Computed values

monoclinic AlGaS$_{2}$Se [Cm, no. 8]; PBEsol (remark: without LO-TO splitting); maximum zone-center phonon frequency (no LO-TO splitting): 486 1/cm
tetragonal CuHfGeSi [P4/nmm, no. 129]; HSE06 (remark: without LO-TO splitting); maximum zone-center phonon frequency (no LO-TO splitting): 345 1/cm